{"compound": "Y3CuSnS7", "space_group": "P6_3", "system": "(11-20) face, half a plane of Cu2Sn2S2 termination above YS2", "method": "r2SCAN", "position of filled surface states above the valence band edge [eV]": 0.43, "directionally averaged tensile surface stress [N/m]": 0.0}
{"compound": "GeV2O6", "space_group": "P-1", "system": "(010) face, O termination above O and V", "method": "r2SCAN", "work function Φ [eV]": 6.04}